Within r2SCAN+SOC, SrPd2GeP (I4mm) is found to have a N(E) within ~0.4 eV of EF of 0.450 states/eV per atom. Within DFT-r2SCAN, a neutral Se vacancy defect (site 1 of 3) in Nb2PtSe6 (#12) (27-atom simulation cell) is found to have a N(E) within ~0.4 eV of EF of 0.296 states/eV per atom. Within DFT-HSE06, a substitutional Hf impurity at the Ti site in TiZrGe (#139) (on 1 of 10 sublattice sites) is found to have a N(E) within ~0.4 eV of EF of 0.718 states/eV per atom. Within DFT-r2SCAN, PbPd6ScGe (#174) is found to have a N(E) within ~0.4 eV of EF of 0.300 states/eV per atom, a shear modulus (VRH average) of 36.60 GPa, an E_VRH of 100.6 GPa, an excess enthalpy over a mechanical mixture of P-62m ScPd6Ge2 and P-62m ScPd6Pb2 of 13.95 meV atom⁻¹, a Voigt-Reuss-Hill Poisson ratio ν_VRH of 0.374 and a longitudinal sound speed in the polycrystalline material of 4.122 km s⁻¹. Within TASK, a substitutional Pt impurity at the Ni site (site 3 of 5) in AlNi12Si3 (#123) (doped with 4.17% platinum) is found to have a N(E) within ~0.4 eV of EF of 0.767 states/eV per atom. Within DFT-PBEsol, neutral antisite Al on the Pt sublattice in AlCuPt2 (#123) (32-atom simulation cell) is found to have a N(E) within ~0.4 eV of EF of 0.254 states/eV per atom. In7TaPd8 (#227) (long dopant–dopant distance) was studied in r2SCAN+SOC, where its N(E) within ~0.4 eV of EF equals 0.471 states/eV per atom. Within DFT-HSE06, a neutral Ti vacancy in TiCu3Al2 (P63/mmc) (48-atom cell) is found to have a N(E) within ~0.4 eV of EF of 0.360 states/eV per atom.